First-principles data

MoTiSi2 (Pmm2, #25) by r²SCAN -> atomic volume 14.5 A^3/atom
Ge3Sn (P3m1, #156) by GFN1-xTB (tight binding) -> atomic volume 26.1 A^3/atom
Ru3IrO8 (Cmmm), -2% biaxial strain in the (010) plane by LAK -> atomic volume 10.6 A^3/atom
ZnMgPI (P3m1, #156) by SevenNet-0 (machine-learned potential) -> atomic volume 29.9 A^3/atom